formula	symmetry	system	theory	lattice constant a [Å]	lattice constant c [Å]	mean distance from the doped site to its 3 nearest neighbours [Å]	change in volume per atom [%]
HfSnS3Se	P3m1, trigonal	Cl dopant on a S site (ClS) (site 2 of 3), 1 in 12	PBE+D3(BJ)	3.661	11.79	2.667	-0.256